{"formula": "Pb5SnS5Se", "sg": "P3m1", "case": "+3.6% equibiaxial strain in (0001), other strain components zero", "xc": "hybrid DFT (HSE06)", "remark": "doubtful: a control may not isolate what it is meant to, or may not be quite as described", "theoretical band gap [eV]": 1.00}
{"formula": "L12 TaRh3", "sg": "Pm-3m", "case": "-2.4% axial strain in the [001] direction", "xc": "TM", "theoretical band gap [eV]": 0.00}
{"formula": "W-Rh-Al compound WRhAl", "sg": "P3112", "xc": "DFT-PBEsol", "theoretical band gap [eV]": 0.00}
{"formula": "TiNb2Mo3", "sg": "Cmm2", "case": "+3.6% biaxial strain in the (100) plane", "xc": "DFT (r2SCAN)", "theoretical band gap [eV]": 0.00}